DFT results

formula, case, theory, remark, result
unsupported 6-cation-layer (100) slab cleaved from ferroelectric o-ZrO2 (Pca21), "polar axis c, 1×2 cell, bare, doped with 1 Ge for Zr per 51 Å² cell, dopants in the middle layers", one-shot HSE06 on r2SCAN+rVV10 orbitals and geometries, not checked against measurements; includes the doped film's leaving its phase, "solution energy (rutile GeO2 consumed, monoclinic ZrO2 formed) -0.070 eV per Ge"
unsupported 6-cation-layer (001) slab cleaved from ferroelectric o-Hf0.5Zr0.5O2 (Pca21), "polar axis c, Hf and Zr in alternate planes, 1×2 cell, with 2 × (OH⁻ added on the positive face and H⁺ added on the negative face), doped with 1 Ge for Hf per 53 Å² cell, dopants in the outermost cation layer at the polarization's negative face", PBEsol on r2SCAN+rVV10 geometries, not checked against measurements; includes a lasting rearrangement of the host, "solution energy (rutile GeO2 consumed, monoclinic HfO2 formed) -0.661 eV per Ge"